{"compound": "Sn2OFBr", "space_group": "Cmme", "system": "+3.6% shear strain between [010] and [001]", "method": "r2SCAN+D3(BJ)-ATM", "remark": "without LO-TO splitting", "top zone-centre optical mode [cm^-1]": 430}
{"compound": "Al4NAs2P", "space_group": "P3m1", "method": "DFT-HSE06", "electron band mass [mₑ]": 0.17}